DFT results

DFT-r2SCAN predicts that an O atom (bonded to 3 In; 3.99 Å from the defect) at an O vacancy holding two H (charge +2; as one H on metal and a hydroxyl; the missing O was bonded to 1 In and 2 Ga; nearest metals Ga at 2.0 Å, Ga at 2.1 Å, In at 2.4 Å, In at 3.0 Å and Ga at 3.7 Å) in amorphous In-Ga-O with In:Ga = 2:1 (remark: not checked against measurements; a learned potential made the glass; without the cell's charged background, about 0.2 eV higher per unit of positive charge; with the core hole its sign may differ) has an initial-state O 1s binding energy relative to the average for oxygen in the defect-free film of 0.12 eV and a defect-induced initial-state shift in the O 1s binding energy of the same atom of -0.06 eV.